[r2SCAN+rVV10] K8Li6Be6GeF30 (P3): theoretical density = 2.52 g/cm^3, E_hull (compound itself excluded from the hull) = 28 meV atom⁻¹, E_coh per atom = 4.67 eV per atom
[rev-vdW-DF2] ThSe3 (P21/m): theoretical density = 6.74 g/cm^3, E_hull (compound itself excluded from the hull) = 39 meV atom⁻¹; vs lab value: density 6.77 g/cm³ (ZrSe3 type, X-ray density from lattice parameters, X-ray diffraction)
[DFT-r2SCAN] NaLi3Au2In2 intermetallic (P-4m2): theoretical density = 7.65 g/cm^3, E_hull (compound itself excluded from the hull) = 30 meV atom⁻¹, E_coh per atom = 2.63 eV per atom, Fermi-level density of states = 0.33 per eV per atom
[r2SCAN+rVV10] K2MgSnI6 (P312): theoretical density = 3.97 g/cm^3, E_hull (compound itself excluded from the hull) = 53 meV atom⁻¹, E_coh per atom = 2.74 eV per atom
[r2SCAN+rVV10] barium thulium selenide (BaTm2Se4) (Pnma): theoretical density = 6.77 g/cm^3, E_hull (compound itself excluded from the hull) = -69 meV atom⁻¹
[DFT-r2SCAN] NaPH2 (Imm2): theoretical density = 1.51 g/cm^3, E_hull (compound itself excluded from the hull) = 20 meV atom⁻¹, E_coh per atom = 2.53 eV per atom
[r2SCAN+rVV10] barium gallium telluride (BaGa2Te4) (Cccm): theoretical density = 5.35 g/cm^3, E_hull (compound itself excluded from the hull) = -47 meV atom⁻¹, E_coh per atom = 3.55 eV per atom
[r2SCAN+rVV10] K2PdBr6 (I4/m): theoretical density = 4.21 g/cm^3, E_coh per atom = 2.80 eV per atom
[r2SCAN+rVV10] MoTe2 (P21/m): theoretical density = 7.45 g/cm^3, E_hull (compound itself excluded from the hull) = 15 meV atom⁻¹, E_coh per atom = 3.96 eV per atom, Fermi-level density of states = 0.21 per eV per atom; vs lab value: density 7.67 g/cm³ (β, monoclinic); MoTe2 (P63/mmc): cohesive energy 4.05 eV per atom (heats of formation)
[DFT-r2SCAN] Li2BaGeO4 (P63cm): theoretical density = 4.47 g/cm^3, E_hull (compound itself excluded from the hull) = 12 meV atom⁻¹, E_coh per atom = 4.94 eV per atom
[DFT (LDA)] MgHfO3 (R3c): theoretical density = 7.58 g/cm^3
[r2SCAN+rVV10] Na4Si3B3O12Cl (P-43n): theoretical density = 2.54 g/cm^3, E_hull (compound itself excluded from the hull) = 25 meV atom⁻¹, E_coh per atom = 5.88 eV per atom
[DFT-r2SCAN] UHfC2 (P4/mmm): theoretical density = 13.06 g/cm^3, E_coh per atom = 7.37 eV per atom, Fermi-level density of states = 0.545 per eV per atom
[r2SCAN+rVV10] mercury oxide (Hg3O) (P-1): theoretical density = 12.89 g/cm^3, E_hull (compound itself excluded from the hull) = 46 meV atom⁻¹, E_coh per atom = 1.45 eV per atom, Fermi-level density of states = 0.19 per eV per atom
[DFT-r2SCAN] scheelite-type KTcO4: theoretical density = 3.31 g/cm^3, E_hull (compound itself excluded from the hull) = -157 meV atom⁻¹, E_coh per atom = 4.93 eV per atom
[r2SCAN+rVV10] 2H-SiC (P63mc): theoretical density = 3.23 g/cm^3, E_hull (compound itself excluded from the hull) = -319 meV atom⁻¹, E_coh per atom = 6.58 eV per atom; vs lab value: density 3.2 g/cm³ (2H wurtzite, single crystal, X-ray density, X-ray diffraction); SiC (phase not stated): cohesive energy 1180 kJ/mol
[DFT-r2SCAN] zircon-type ThSiO4: theoretical density = 6.65 g/cm^3, E_hull (compound itself excluded from the hull) = -20 meV atom⁻¹, E_coh per atom = 7.26 eV per atom; vs lab value: density 6.63 g/cm³ (α, zircon type (thorite), grown from tungstate melt)
[DFT-r2SCAN] GaPO4 (Pnma): theoretical density = 4.24 g/cm^3, E_hull (compound itself excluded from the hull) = 43 meV atom⁻¹, E_coh per atom = 5.20 eV per atom; vs lab value: GaPO4 (trigonal, P3121): density 3.567 g/cm³
[DFT-r2SCAN] rubidium niobium tungsten oxide (RbNbWO6) (Cc): theoretical density = 5.39 g/cm^3, E_hull (compound itself excluded from the hull) = -26 meV atom⁻¹, E_coh per atom = 6.19 eV per atom
[DFT-r2SCAN] AuBe (Pm-3m): theoretical density = 13.38 g/cm^3, E_coh per atom = 3.71 eV per atom, Fermi-level density of states = 0.225 per eV per atom
[DFT-r2SCAN] rubidium iridium sulfide (RbIrS2) (R3m): theoretical density = 6.68 g/cm^3, E_hull (compound itself excluded from the hull) = 6 meV atom⁻¹, E_coh per atom = 4.28 eV per atom
[r2SCAN+D4] SiPBr (Pmn21): theoretical density = 3.11 g/cm^3, E_hull (compound itself excluded from the hull) = 42 meV atom⁻¹
[DFT-PBEsol] sodium barium osmium hydride (NaBaOsH7) (C2221): theoretical density = 4.82 g/cm^3
[r2SCAN+rVV10] rock-salt NbC (Fm-3m): theoretical density = 7.77 g/cm^3, E_hull (compound itself excluded from the hull) = -5 meV atom⁻¹, E_coh per atom = 7.89 eV per atom, Fermi-level density of states = 0.35 per eV per atom; vs lab value: density 7.7 g/cm³, cohesive energy 384 kcal/mol